Computed values

PBE+D3 predicts that CdHgS2 in Pmn21 has a theoretical band gap of 0.18 eV.